Calculated properties

PmBr$_2$F in R3m
functional: r²SCAN+rVV10
hole effective mass m$_h$* in the (001) plane: 2.9 m0
hole effective mass along the c axis: 0.50 m0

RbTaMoO$_6$ in Imma
functional: r²SCAN
hole effective mass along [010]: 1.3 m0
hole effective mass along the c axis: 2.5 m0
m$_h$* (∥ a): 4.4 m0